compound, symmetry, case, observed, theory, result
chalcopyrite ZnSiP2, I-42d, -, "smallest direct gap = 2.96 eV (298 K), density = 3.39 g/cm³ (X-ray)", HSE06+D3, computed least direct gap 1.91 eV; density 3.50 g/cm³; energy above competing phases -148 meV/atom
ZnCd3S4, #31, -, -, HSE, computed least direct gap 2.38 eV; computed band gap with spin-orbit coupling 2.37 eV; density 4.59 g/cm³; energy above competing phases 5 meV/atom
BaP10, #36, -, -, HSE, computed band gap 1.97 eV
Sn(100) surface, #225, -, Sn (I41/amd): work function = 4.4 eV ((100) face), r²SCAN, work function 4.19 eV
Ag2BeSiS4, I-4, (121) surface, -, r²SCAN, surface energy 0.54 J/m2
W2NCl9, P21/c, interstitial Na, -, "the study of a defect (r2SCAN+rVV10, against HSE06's band edges, with one trapped carrier's self-interaction removed)", "defect's formation energy in mid-gap, under the growth that favours it -0.49 eV; interstitial's formation energy in mid-gap, from its element -3.84 eV"
Al3VZr2, #166, -, -, GGA-PBEsol, energy of formation -0.41 eV/atom
BiMn16Si15O48, P1, -, -, r2SCAN+U, shear modulus 45 GPa; Young's modulus 116 GPa
Sb2AsS2, #12, -, "density = 5.21 g/cm³ (pääkkönenite, X-ray density)", r2SCAN+rVV10, density 5.18 g/cm³; energy above competing phases -9 meV/atom; cohesive energy 3.19 eV/atom
MgRuGa, Cmcm, -, -, r²SCAN, energy of formation -0.27 eV/atom
InRhSm, #189, -, -, r²SCAN, shear modulus 33 GPa; Young's modulus 89 GPa
Bi2AuPd8(100) surface, #12, -, -, RPBE, adsorption energy of O by RPBE 1.96 eV; adsorption energy of CO by RPBE -1.29 eV; adsorption energy of O less that of CO by RPBE 3.25 eV
Ga2Ca2S5, #164, -, -, r2SCAN+rVV10, binding energy of a hydrogen-like donor 43.7 meV; orbital radius of a hydrogen-like donor 17.5 Å; static permittivity that screens a point charge 9.5
Hf4PdC3, P63/mmc, -, -, r²SCAN, bulk modulus 202 GPa
PdMgEu, #62, -, -, r2SCAN+rVV10, shear modulus 24 GPa; Young's modulus 62 GPa
FeMoO4, P-1, (010) surface, -, "HSE06, as a correction to r2SCAN+rVV10", ionisation energy by HSE06 5.24 eV; electron affinity by HSE06 at the most stable face 3.34 eV